Computed values

| Compound | System | Functional | Remark | Result |
|---|---|---|---|---|
| interstitial H defect in the near-interface region of an amorphous SiO2/monolayer MoS2 stack | 5.1 Å into the amorphous SiO2 from interface 2, bonded to 1 O at charge +1, bonded to 1 Si at charge -1 | HISS | one site in one model; its depth differs with its charge; the same calculation in HSE06 missed its lab check | defect level (+1/-1) above the valence band edge of monolayer MoS2 2.08 eV |
| interstitial H defect in the near-interface region of an amorphous Al2O3/monolayer MoS2 stack | 2.4 Å into the amorphous Al2O3 from interface 1, bonded to 1 O at charge +1, bonded to 1 H at charge -1 | r2SCAN+rVV10 | one site in one model; one charge is only metastable; the defect moves or rebonds away from this site; its depth differs with its charge; the same calculation in HSE06 missed its lab check | defect level (+1/-1) above the valence band edge of monolayer MoS2 2.33 eV |
| interstitial O defect in the near-interface region of an amorphous HfO2/monolayer MoS2 stack | 5.5 Å into the amorphous HfO2 from interface 1, bonded to 1 Hf + 1 O at charge +1, bonded to 3 Hf at charge -2 | TASK | one site in one model; a metastable level in HSE06; includes a wider rearrangement of the stack; the defect moves or rebonds away from this site; its depth differs with its charge; the same calculation in HSE06 missed its lab check | defect level (0/-1) above the valence band edge of monolayer MoS2 0.85 eV |